DFT results

Q: What does PET-OMat-S (machine-learned potential) give for GaAlMn6N2 in No. 225?
A: The G_VRH is 79.93 GPa, the polycrystalline Young's modulus (Hill) is 207.8 GPa, the C11 is 302.5 GPa, the C12 is 108.7 GPa, the C44 is 70.25 GPa and the Poisson's ratio (Voigt–Reuss–Hill average) is 0.300.